Task: estimate the DFT-r2SCAN result for the (011̄2) facet of Ti₃La₄O₁₂ (R3̄, No. 148) (TiO termination above O, from the bulk band edges).
Answer: ionization potential 5.71 eV

Task: estimate the DFT-r2SCAN result for the (101̄) facet of Be₈Na₆O₁₁ (P1̄, No. 2) (Na termination above Na and O, from the bulk band edges).
Answer: ionization potential 3.25 eV

Q: What does DFT-HSE06 give for the (101) surface of La2MgO4 (I4/mmm) (ending in O over La, from the bulk band edges)?
A: The ionization potential is 5.27 eV.

Task: estimate the DFT-HSE06 result for the (112̄0) facet of In₄ZnP₄S (R3m, No. 160) (In4ZnP4S termination above In4ZnP4S, from the bulk band edges).
Answer: ionization potential 5.44 eV

Q: What does DFT-r2SCAN give for the (011) surface of SrCa3Sn2 (Pmc21) (ending in SrSn over Ca, from the bulk band edges)?
A: The ionization potential is 3.12 eV.

Task: estimate the DFT-r2SCAN result for the (001) facet of BiGaPt₂Zr₂ (I4̄2d, No. 122) (2 Pt termination above Zr₂GaBi, from the bulk band edges).
Answer: ionization potential 4.91 eV

Q: What does DFT-HSE06 give for the (100) facet of Cu₂Ba₂O₅ (Pna2₁, No. 33) (O (out of BaO) termination above Cu, Ba (out of BaO) and O, from the bulk band edges)?
A: The ionization potential is 5.54 eV.

Task: estimate the r2SCAN+rVV10 result for the (110) facet of CdMg₃Te₄ (P4̄3m, No. 215) (MgCdTe₂ termination above Mg₂Te₂, from the bulk band edges).
Answer: ionization potential 6.07 eV